Calculated properties

Y₃Ir₂Ge₄ in C2/m / DFT (r2SCAN) / absorptive part of the interband relative permittivity at 0.5 eV: 37 / absorptive part of the interband relative permittivity at 0.75 eV: 41 / absorptive part of the interband relative permittivity at 1 eV: 32 / absorptive part of the interband relative permittivity at 1.25 eV: 26 / absorptive part of the interband relative permittivity at 1.5 eV: 19 / absorptive part of the interband relative permittivity at 2 eV: 18
Sr₂Pt₄GeSb₃ in P4̄m2 / DFT (r2SCAN) / absorptive part of the interband relative permittivity at 0.5 eV: 57 / absorptive part of the interband relative permittivity at 0.75 eV: 36 / absorptive part of the interband relative permittivity at 1 eV: 26 / absorptive part of the interband relative permittivity at 1.25 eV: 20 / absorptive part of the interband relative permittivity at 1.5 eV: 17 / absorptive part of the interband relative permittivity at 2 eV: 12